Simulation summary

[hybrid DFT (HSE06)] CsCa3I6 in P-1: calculated energy band gap = 1.88 eV